We ran rev-vdW-DF2 on the ALD surface step Al(N(CH3)2)(C2H5)2* → Al(C2H5)2* + N(CH3)2* on the Al/Sc-terminated Al3Sc(111) slab (remark: this method puts whole depositions too far uphill) and found that its energy of reaction with all species adsorbed separately is 0.21 eV.
We ran rev-vdW-DF2 on the dissociation of adsorbed CH3CH2CHC into adsorbed CH3CHCHC and H on Co(0001) (remark: not checked against measurements) and found that its energy of reaction with all species adsorbed separately is 0.00 eV.